Computed values

- kotoite (Mg3(BO3)2): diffusion Monte Carlo on cohesion (with LDA's fixed nodes, against r²SCAN) correction by diffusion Monte Carlo to the cohesive energy -0.06 eV per atom